Computed values

RaSi2O5 (space group Pnma)
functional: HSE
magnetization M: 0.00 μB per atom

LiNi16Si24Te8 (space group P-3m1)
functional: r²SCAN
magnetization M: 0.00 μB per atom

Ba6Sc2HfNbO12Br2 (space group P4mm)
functional: r²SCAN+rVV10
remark: the magnetic order is undecided
magnetization M: 0.03 μB per atom

B8SbAs7 (space group F-43m)
functional: r²SCAN
magnetization M: 0.00 μB per atom